Computed values

r2SCAN+rVV10 run on densified amorphous SiO2, one Kr atom, at one cell's bottleneck, in a ring of 8 Si and 8 O atoms, centred 1.69 Å from the nearest atom of the undisturbed glass, closest contact Kr to O 2.60 Å, at the transition state (remark: the glass is a bond-switching model) finished: largest harmonic wavenumber of the guest species with the host immobilized = 220 cm⁻¹, 2nd highest guest harmonic frequency in the frozen-host approximation = 150 cm⁻¹